DFT results

V2N (space group I41/amd) by r2SCAN meta-GGA => mass density 6.053 g cm⁻³, mean distance to the closest neighbouring atom 1.939 Å, lattice parameter a 3.991 Å, c-axis lattice parameter 7.984 Å, mean bond length between the V site and its 3 nearest neighbours 1.977 Å; vs measured: V2N (P-31m): density 5.99 g/cm³
rhombohedral CoNiSn6 (space group R-3, no. 148) by GGA-PBEsol => mass density 7.766 g cm⁻³, mean distance to the closest neighbouring atom 2.494 Å, lattice parameter a 5.946 Å, c-axis lattice parameter 17.39 Å, mean bond length between the Ni site and its 6 nearest neighbours 2.521 Å
tetragonal Ba2MgZnN (space group P4/mmm, no. 123) by r2SCAN meta-GGA => mass density 4.555 g cm⁻³, mean distance to the closest neighbouring atom 2.692 Å, lattice parameter a 5.786 Å, c-axis lattice parameter 4.121 Å, mean bond length between the Mg site and its 2 nearest neighbours 2.060 Å
monoclinic HfZr2Pt4As4 (space group Pm, no. 6) by r2SCAN meta-GGA => mass density 11.95 g cm⁻³, mean distance to the closest neighbouring atom 2.554 Å, lattice parameter a 6.642 Å, b-axis lattice constant 3.950 Å, c-axis lattice parameter 7.632 Å, ∠(a, c) of the conventional cell 90.45 degrees